{"formula": "tetragonal Sc2GaAl3N6", "sg": "P4mm", "case": "cobalt substituting for aluminum (Co_Al) (site 3 of 3), 1 out of 12", "xc": "r²SCAN+rVV10", "substitution energy [eV]": 3.3}
{"formula": "CoCu2Al", "case": "(11-20)-oriented film, thickness ≈ 8 Å, Sn substituted for the outermost Al", "xc": "HSE", "theoretical band gap [eV]": 0.0}